Simulation summary

[r2SCAN+rVV10 on rev-vdW-DF2 geometries] bare Au(111), ordered monolayer of the thiol C7H8S (R-SH → RS* + ½ H2, R = benzyl), 4.58 molecules per nm², 2 per cell (remark: this kind of calculation missed its lab check; without the metal adatoms that real thiolates bind; such changes were mostly too negative; without the herringbone reconstruction): ΔWF upon coating = -1.35 eV
[rev-vdW-DF2] solid Cu2(iPr-amd)2, molecular crystal, space group C2/c, 4 formula units per primitive cell: mass density = 1.414 g/cm3, unique-axis lattice constant = 11.080 Å, lowest Γ-point optical phonon wavenumber = 21 cm⁻¹